Simulation summary

When the reactant complex of the gas-phase protolysis Nb(OH)2Cl3 + H2O → Nb(OH)3Cl2 + HCl (singlet) is calculated with ωB97X-D3(BJ), the scissile Nb–Cl bond distance is 2.35 Å, the Mayer bond order of the Nb–Cl bond broken in the reaction is 0.99, the scissile H–O bond distance is 0.97 Å, the Mayer bond order of the H–O bond broken in the reaction is 0.94, the Nb-O internuclear distance for the bond formed in going from reactants to products is 2.35 Å and the MBO(Nb–O) for the bond formed during the reaction is 0.34.